Computed values

We ran Buckingham (force field) on anatase TiO2 (I41/amd) (-0.5% biaxial strain in the (110) plane) and found that its strain energy is 0.361 meV per atom and its mean in-plane stress σ_∥ (positive = tensile) is -1.023 GPa.
When AuAg7InPb (Pm) is calculated with MACE-MPA-0 (machine-learned potential), the heat of formation is 0.06 eV/atom.